First-principles data

With HSE06, we obtain for ordered Ba1.5Ca0.5Mg(1 1 0) surface in P4/mmm, #123 (film 9.0 angstroms in thickness) (remark: doubtful: it includes the strain energy of another functional's geometry) a γ_surf of 0.40 J/m^2.

Calculations on Cu_Pd (5-fold site) in Y2Pd3ZnSi4 in P-4m2, #115 (1 of 12 replaced) with PET-OMat-S (machine-learned potential) yield a ΔE_sub of 0.95 eV.